Calculated properties

## Mg3ZnS4 (Cmmm, #65), external pressure of 6 GPa
PET-OMat-S (machine-learned potential) results
ΔH relative to R-3m: 2.25 meV atom⁻¹